Calculated properties

crystal	case	functional	remark	minimum energy thermochemically required for the reaction at 0 K [eV]
gas-phase dissociative ionization e⁻ + NiCp(OH) → Ni(OH) + Cp⁺ + 2 e⁻	-	ωB97M-V//ωB97X-D3(BJ)	not checked against measurements	11.75
gas-phase ion-pair formation e⁻ + Ti(C5Me5)(OMe)2 → Ti(OMe)2⁺ + C5Me5⁻ + e⁻	-	PBE0-D3(BJ)//ωB97X-D3(BJ)	not checked against measurements	8.99
the gas-phase dissociative electron attachment e⁻ + InH(NMe2) → InH + NMe2⁻	-	B2GP-PLYP-D3(BJ)//ωB97X-D3(BJ)	not checked against measurements	0.65
reaction Mo(O2CH)3(g) + e⁻ → Mo(O2CH)2(g) + O2CH⁻(g)	-	r2SCAN-D4//ωB97X-D3(BJ)	not checked against measurements	0.78
the gas-phase dissociative electron attachment e⁻ + Mo(OH) → Mo + OH⁻	-	ωB97M-V//ωB97X-D3(BJ)	not checked against measurements	1.91
the gas-phase ion-pair formation e⁻ + BMe2(SiCl3) → BMe2⁺ + SiCl3⁻ + e⁻	-	r2SCAN-D4//ωB97X-D3(BJ)	not checked against measurements	6.93
gas-phase dissociative electron attachment e⁻ + ZrCl(OEt) → Zr(OEt)⁻ + Cl	-	B2GP-PLYP-D3(BJ)//ωB97X-D3(BJ)	not checked against measurements; a ground state's spin is unsure; spin-contaminated	4.97
reaction Ga(SiCl3)Cl2(g) + e⁻ → GaCl2⁺(g) + SiCl3(g) + 2e⁻	-	B2GP-PLYP-D3(BJ)//ωB97X-D3(BJ)	not checked against measurements	10.99
gas-phase dissociative ionization e⁻ + VCl3(OEt) → VCl2(OEt) + Cl⁺ + 2 e⁻	-	r2SCAN-D4//ωB97X-D3(BJ)	not checked against measurements	16.60
the gas-phase dissociative ionization e⁻ + BCl(OH)2 → B(OH)2 + Cl⁺ + 2 e⁻	-	B2GP-PLYP-D3(BJ)//ωB97X-D3(BJ)	not checked against measurements	18.02
the gas-phase dissociative ionization e⁻ + Et2O → OEt + C2H5⁺ + 2 e⁻	parent molecule: diethyl ether	B2GP-PLYP-D3(BJ)//ωB97X-D3(BJ)	this method's mean absolute error is over its lab check's limit; a structure keeps a stray imaginary mode	11.59
gas-phase ion-pair formation e⁻ + CuCp(PH3) → Cu(PH3)⁺ + Cp⁻ + e⁻	-	r2SCAN-D4//ωB97X-D3(BJ)	not checked against measurements	8.05
electron-induced dipolar dissociation of gaseous Mg(SiH3)Cl into Cl⁻ and Mg(SiH3)⁺	-	PBE0-D3(BJ)//ωB97X-D3(BJ)	not checked against measurements	7.75
dissociative electron capture by gaseous TaFCl3 to give TaFCl2⁻ and atomic chlorine	-	ωB97M-V//ωB97X-D3(BJ)	not checked against measurements	3.06
reaction Ir(OH)3(g) + e⁻ → Ir(OH)2(g) + OH⁻(g)	-	B2GP-PLYP-D3(BJ)//ωB97X-D3(BJ)	not checked against measurements; a ground state's spin is unsure	1.63
dissociative electron capture by gaseous TaO2Cl to give TaO2 + Cl⁻	-	ωB97M-V//ωB97X-D3(BJ)	not checked against measurements	1.07
the gas-phase dissociative electron attachment e⁻ + Nb(SH) → Nb + SH⁻	-	ωB97M-V//ωB97X-D3(BJ)	not checked against measurements	1.25
gas-phase dissociative ionization e⁻ + MoCl2(PMe3) → MoCl(PMe3) + Cl⁺ + 2 e⁻	-	ωB97M-V//ωB97X-D3(BJ)	not checked against measurements	17.11
dissociative electron capture by gaseous GeF2(NH2)2 to give GeF(NH2)2 + F⁻	-	ωB97M-V//ωB97X-D3(BJ)	not checked against measurements	2.21
gas-phase dissociative ionization e⁻ + CMe4 → tBu + CH3⁺ + 2 e⁻	parent molecule: neopentane	CCSD(T)//ωB97X-D3(BJ)	-	13.51
the gas-phase dissociative electron attachment e⁻ + HfF3(NH3) → HfF3⁻ + NH3	-	B2GP-PLYP-D3(BJ)//ωB97X-D3(BJ)	not checked against measurements	-0.31
gas-phase dissociative ionization e⁻ + BMe2(OiPr) → BMe(OiPr) + CH3⁺ + 2 e⁻	-	ωB97M-V//ωB97X-D3(BJ)	not checked against measurements	14.16
the gas-phase ion-pair formation e⁻ + iPrCpH → C5H5⁻ (SMILES [C]1=CC=CC1) + iPr⁺ + e⁻	parent molecule: 1-isopropylcyclopentadiene	B2GP-PLYP-D3(BJ)//ωB97X-D3(BJ)	not checked against measurements	10.55
gas-phase ion-pair formation e⁻ + Mo(NtBu)2Br → Mo(NtBu)Br⁻ + NtBu⁺ (rearranged) + e⁻	-	ωB97M-V//ωB97X-D3(BJ)	not checked against measurements	8.90